{"compound": "monoclinic W3MoS4Se4", "space_group": "Pm", "method": "LDA", "direction-averaged hole mass mh (harmonic mean) [m0]": 0.789}
{"compound": "Ge4SSe3", "space_group": "Pm", "system": "+1% uniaxial strain along [001]", "method": "LDA", "remark": "doubtful", "direction-averaged hole mass mh (harmonic mean) [m0]": 0.548}
{"compound": "rhombohedral Bi2FeAlO6", "space_group": "R3", "system": "+1.5% biaxial strain parallel to (0001)", "method": "LDA", "remark": "doubtful", "direction-averaged hole mass mh (harmonic mean) [m0]": 4.696}
{"compound": "monoclinic InGa2AlP4", "space_group": "Pm", "method": "GGA-PBEsol", "direction-averaged hole mass mh (harmonic mean) [m0]": 0.239}
{"compound": "2H-molybdenum(IV) telluride", "system": "-0.75% biaxial strain parallel to (0001)", "method": "optB88-vdW", "remark": "doubtful", "direction-averaged hole mass mh (harmonic mean) [m0]": 1.426}
{"compound": "orthorhombic Pb2LaNbO6", "space_group": "Pmm2", "system": "-3% [001] uniaxial strain, lateral dimensions fixed", "method": "GGA-PBEsol", "remark": "doubtful", "direction-averaged hole mass mh (harmonic mean) [m0]": 0.865}
{"compound": "γ-CuBr", "space_group": "F-43m", "system": "-1% biaxial strain in the (111) plane", "method": "r²SCAN", "direction-averaged hole mass mh (harmonic mean) [m0]": 0.635, "strain-induced change in total energy [meV atom⁻¹]": 1.107, "average in-plane stress (tensile positive) [GPa]": -0.692, "lab value": "unstrained CuBr (F-43m): hole mass 1.4 m_e"}
{"compound": "orthorhombic BaPbZr2O6", "space_group": "Pmm2", "method": "vdW-DF", "remark": "doubtful", "direction-averaged hole mass mh (harmonic mean) [m0]": 1.691}
{"compound": "Cd2ZnSeTe2", "space_group": "Imm2", "method": "WC", "direction-averaged hole mass mh (harmonic mean) [m0]": 0.146}
{"compound": "trigonal LaLuAl2O6", "space_group": "P-3m1", "method": "GGA-PBE", "direction-averaged hole mass mh (harmonic mean) [m0]": 1.753}
{"compound": "monoclinic indium metaphosphate", "space_group": "Cc", "system": "-0.8% biaxial strain parallel to (001)", "method": "PBE+D3(BJ)", "remark": "doubtful", "direction-averaged hole mass mh (harmonic mean) [m0]": 3.163}
{"compound": "Na2AgBi3S6", "space_group": "C2/m", "system": "+1% biaxial strain in the (001) plane, other dimensions held", "method": "r²SCAN", "direction-averaged hole mass mh (harmonic mean) [m0]": 0.533}